Computed values

When Rb6OPo2 (space group P-3m1, No. 164) is calculated with PET-MAD-S 1.6 (machine-learned potential), the second-order elastic constant C44 is 1.32 GPa, the polycrystalline Poisson's ratio ν (Hill average) is 0.355, the longitudinal sound velocity v_l (polycrystalline) is 2.068 km s⁻¹, the shear sound speed (polycrystalline) is 0.981 km s⁻¹ and the Debye temperature from elastic constants is 97.28 K.